Simulation summary

monoclinic HfWS$_{4}$ in C2/m, no. 12 by rev-vdW-DF2 => ⟨d⟩ from the W site to its 6 NNs 2.449 Å
Hf2WS3Te3 in Cm by rev-vdW-DF2 => ⟨d⟩ from the W site to its 6 NNs 2.629 Å
Nb3WO8 in Cmmm by r2SCAN (remark: doubtful) => ⟨d⟩ from the W site to its 6 NNs 1.996 Å
ZrWSe2Te2 in P2/m by PBEsol => ⟨d⟩ from the W site to its 6 NNs 2.627 Å
monoclinic SnWS$_{2}$Se$_{2}$ in P2/m, no. 10 by rev-vdW-DF2 => ⟨d⟩ from the W site to its 6 NNs 2.468 Å
monoclinic HfW$_{3}$O$_{8}$ in C2/m, no. 12 by PBE => ⟨d⟩ from the W site to its 6 NNs 2.029 Å
monoclinic W$_{2}$SiGeO$_{8}$ in Pm, no. 6 by PBE => ⟨d⟩ from the W site to its 6 NNs 2.036 Å
monoclinic ordered WS$_{0.25}$Te$_{1.75}$ in Cm, no. 8 by rev-vdW-DF2 => ⟨d⟩ from the W site to its 6 NNs 2.698 Å
BaWP2O8 in C2/m by PBEsol => ⟨d⟩ from the W site to its 6 NNs 2.003 Å
monoclinic Ta$_{3}$WO$_{8}$ in P2/m, no. 10 by PBE => ⟨d⟩ from the W site to its 6 NNs 2.055 Å
WTi2Se6 in C2/m by r2SCAN+rVV10 => ⟨d⟩ from the W site to its 6 NNs 2.550 Å